First-principles data

Sr2SeTe (R3m) was studied in PBEsol, where its relative energy vs. the P4/mmm polymorph equals 42.25 meV atom⁻¹.
B2 TiAl (Pm-3m) was studied in PET-OMAD-S (machine-learned potential), where its relative energy vs. the P4/mmm polymorph equals 101.7 meV atom⁻¹.
Within PBEsol, SrTa2O6 (P-31m) is found to have a relative energy vs. the P4/mmm polymorph of 14.67 meV atom⁻¹.
Within RPA@r²SCAN, Mg3BN3 (P4/mmm) (started as Pmmm) is found to have a relative energy vs. the P4/mmm polymorph of 0.01 meV atom⁻¹.
Within PBEsol, Mo2RuNi (Cmmm) is found to have a relative energy vs. the P4/mmm polymorph of 50.61 meV atom⁻¹, a Poisson's ratio (Voigt–Reuss–Hill average) of 0.308, a vL (polycrystal) of 6.472 km s⁻¹, a speed of sound (shear waves, polycrystal) of 3.407 km s⁻¹ and an elastic Debye temperature θD of 475.2 K.
TiGa (Cmcm) was studied in MS-PBEl (remark: doubtful: it includes the strain energy of another functional's geometry), where its relative energy vs. the P4/mmm polymorph equals 39.69 meV atom⁻¹.
Ti2Ru (Cmcm) was studied in HSE06 (remark: doubtful: it includes the strain energy of another functional's geometry), where its relative energy vs. the P4/mmm polymorph equals -25.64 meV atom⁻¹.
Nb3In (Cmcm) was studied in WC (remark: doubtful: it includes the strain energy of another functional's geometry), where its relative energy vs. the P4/mmm polymorph equals 17.16 meV atom⁻¹.
TaIr (Cmcm) was studied in WC (remark: doubtful: it includes the strain energy of another functional's geometry), where its relative energy vs. the P4/mmm polymorph equals 30.03 meV atom⁻¹.
Within RPA@r²SCAN, Pt2CuAl (Cmmm) is found to have a relative energy vs. the P4/mmm polymorph of 35.52 meV atom⁻¹.
Within optB88-vdW, SrCaTe2 (R3m) is found to have a relative energy vs. the P4/mmm polymorph of 61.43 meV atom⁻¹.
Within HSE06, TaRh (P21/m) (remark: doubtful: it includes the strain energy of another functional's geometry) is found to have a relative energy vs. the P4/mmm polymorph of -21.02 meV atom⁻¹.